First-principles data

| Crystal | Space group | Case | experiment | Method | Remark | Result |
|---|---|---|---|---|---|---|
| Al3PtTi2 | P3m1, no. 156 | - | - | SevenNet-0 (machine-learned potential) | - | lowest optical phonon at the zone centre (negative if imaginary) 43.45 cm⁻¹ |
| Ga3InP2Sb2 | P-4m2, no. 115 | - | - | AM05 | - | volume 25.6 Å³/atom |
| Ti2VSiC4 | P3m1, no. 156 | -1% uniaxial strain along [11-20] | - | HSE06 | - | computed band gap 0.00 eV |
| half-Heusler InLiGe | - | - | - | LDA | - | formation energy -0.29 eV/atom |
| HgMg2Ge | Fm-3m, no. 225 | - | - | r2SCAN | - | longitudinal speed of sound in a polycrystal 3.638 km/s; transverse speed of sound in a polycrystal 1.777 km/s; elastic Debye temperature 219.4 K |
| Ga2PtHf | Cmcm, no. 63 | - | - | r2SCAN | - | volume 16.6 Å³/atom |
| AlGaIn3N5 | R3m, no. 160 | - | - | r2SCAN | without LO-TO splitting | highest zone-center phonon 779 cm-1 |
| SnPb2Se2Te | P-3m1, no. 164 | +4.5% biaxial strain in the (10-10) plane, other dimensions held | - | PBEsol | - | energy relative to the unstrained cell 39.30 meV/atom; mean in-plane stress, positive in tension 4.304 GPa |
| Bi2Cu2O2SSe | P4mm, no. 99 | +2.4% uniaxial strain along [001], other dimensions held | - | rVV10 | - | lowest optical phonon at the zone centre (negative if imaginary) 15.80 cm⁻¹ |
| Al4Pd5Sc | P4/mmm, no. 123 | - | - | PET-OMat-S (machine-learned potential) | - | bulk modulus 137 GPa |
| InRh3 | P63/mmc, no. 194 | - | - | HSE06 | - | density of states within about 0.2 eV of the Fermi level 0.511 states/eV per atom |
| BaSi2 | P4332 | +2% biaxial strain in the (111) plane, other dimensions held | unstrained BaSi2 (phase not stated): band gap 1.3 eV (approximate value) | HSE06 | - | computed band gap 0.38 eV |
| CuZr2Hf | P4/mmm, no. 123 | - | - | r2SCAN | - | resistivity from phonons at 300 K (in the basal plane) 34.92 μΩ cm; resistivity from phonons at 300 K (along c) 57.53 μΩ cm; electron-phonon coupling constant λ 0.357; electrons' mean free path at 300 K 5.260 nm |
| Al3NiCoRu | P4mm, no. 99 | +1% biaxial strain in the (001) plane | - | r2SCAN+rVV10 | - | density of states within about 0.2 eV of the Fermi level 0.358 states/eV per atom; energy relative to the unstrained cell 2.674 meV/atom; mean in-plane stress, positive in tension 3.539 GPa |
| AlIn6N7 | R3m, no. 160 | - | - | LDA | doubtful: it includes the strain energy of another functional's geometry | formation energy -0.36 eV/atom |
| AgNCO | Cmcm, no. 63 | - | - | r2SCAN+rVV10 | doubtful: it includes the strain energy of another functional's geometry | formation energy 0.34 eV/atom |